Simulation summary

## PbSn2S2Se in Cmc21
PBEsol results
calculated minimum direct energy gap: 0.382 eV

## CsLiO4Se in F-43m, (110) surface, 11.5 Å thick layer
PBEsol results
calculated minimum direct energy gap: 3.780 eV